Calculated properties

formula & symmetry & case & method & remark & result \\
\hline
monoclinic Ba$_3$SiSe$_2$S$_2$O & Cm, No. 8 & - & DFT-r2SCAN & - & maximum zone-centre vibrational frequency of the computational cell 880.3 cm^-1; excess enthalpy over a mechanical mixture of R3m Ba$_3$SiS$_4$O and R3m Ba$_3$SiSe$_4$O -4.652 meV atom⁻¹ \\
cubic CdCa$_3$ & Pm$\bar{3}$m, No. 221 & - & HISS & without LO-TO splitting & highest phonon wavenumber at q = 0 (without LO–TO splitting) 205 cm^-1 \\
As$_2$Mg$_3$NaPZn & Pmm2, No. 25 & - & DFT-PBEsol & - & volume per atom 22.1 Å^3/atom \\
tetragonal Al$_2$In$_2$P$_3$As & P$\bar{4}$m2, No. 115 & - & DD-r2SCANH & - & calculated direct gap E$_g$,dir 2.140 eV \\
PbMoF6 & R-3 & - & vdW-DF & doubtful: it relaxed to a cell whose proportions differ from the given one's by over 8% & lowest zone-centre optic mode frequency (negative when imaginary) 71.39 cm^-1 \\
rhombohedral AlBiO$_3$ & R3c, No. 161 & [1$\bar{1}$00]–[11$\bar{2}$0] shear strain: +6.75% & DFT-HSE06 & - & calculated direct gap E$_g$,dir 3.791 eV \\
cubic InPdRuCd & F$\bar{4}$3m, No. 216 & in the unit cell of MgRuPdIn & TASK & - & calculated band gap 0.00 eV \\
MoAl2 & Cmcm & - & DFT-PBEsol & - & B$_0$ 156 GPa \\
tetragonal NiMoSi$_2$ & P4/nmm, No. 129 & - & DFT-HSE06 & - & lowest zone-centre optic mode frequency (negative when imaginary) 147.8 cm^-1 \\
tetragonal InZnScLu & I4/mmm, No. 139 & - & PET-MAD-S 1.6 (machine-learned potential) & without LO-TO splitting & highest phonon wavenumber at q = 0 (without LO–TO splitting) 189 cm^-1 \\
monoclinic Au$_2$Ag & C2/m, No. 12 & - & r2SCAN+SOC & - & density of states N(E) averaged over approximately E$_F$ ± 0.2 eV 0.265 states/eV per atom \\
KRbMg2Bi2 & P4mm & - & DFT-r2SCAN & - & formation enthalpy -0.62 eV per atom \\
cubic Cr$_4$MnCoSe$_8$ & F$\bar{4}$3m, No. 216 & - & DFT (LDA) & not the ground state; doubtful: the run may have ended in a false, metastable or unconverged electronic or spin state & density of states N(E) averaged over approximately E$_F$ ± 0.4 eV 2.242 states/eV per atom; largest atomic spin magnetic moment 0.000 Bohr magnetons \\
AuCN & R3m & - & r2SCAN+D3(BJ) & - & calculated band gap 3.21 eV \\
tetragonal Pd$_4$Ru$_2$Sc$_3$Zr$_3$ & I4/mmm, No. 139 & biaxial ε$_∥$ = +1.6%, (110) plane & r2SCAN+SOC & doubtful & ΔE vs. the undeformed cell 7.049 meV atom⁻¹ \\
cubic Ti$_3$Ge & Pm$\bar{3}$n, No. 223 & - & DFT-PBEsol & - & formation enthalpy -0.48 eV per atom \\
monoclinic V$_2$SnO$_6$ & C2/c, No. 15 & - & DFT-r2SCAN & - & mean distance d$_{avg}$ of the 6 nearest atoms from the V site 1.920 Å \\
RbMg2BO3Br2 & R32 & - & SevenNet-l3i5 (machine-learned potential) & without LO-TO splitting & highest phonon wavenumber at q = 0 (without LO–TO splitting) 1208 cm^-1 \\
triclinic Hg$_2$AsI$_2$ & P$\bar{1}$, No. 2 & - & HSE06+D3(BJ) & - & calculated direct gap E$_g$,dir 2.475 eV \\
Cr3Ru & Immm & - & DFT-HSE06 & - & B$_0$ 304 GPa \\
HfPdCuIn & F-43m & +4.5% biaxial strain in the (110) plane & DFT-PBEsol & - & volume per atom 17.3 Å^3/atom \\
rhombohedral TiBaO$_3$ & - & biaxial ε$_∥$ = -0.8%, (11$\bar{2}$0) plane & DFT-r2SCAN & - & ΔE vs. the undeformed cell 1.407 meV atom⁻¹; mean in-plane stress σ$_∥$ (positive = tensile) -2.237 GPa \\
trigonal Ba$_3$SeTe$_2$ & P$\bar{3}$m1, No. 164 & - & DFT-r2SCAN & - & volume per atom 41.5 Å^3/atom \\
tetragonal GaIn$_3$Al$_4$ & P4/mmm, No. 123 & - & HSE03 & - & density of states N(E) averaged over approximately E$_F$ ± 0.2 eV 0.428 states/eV per atom \\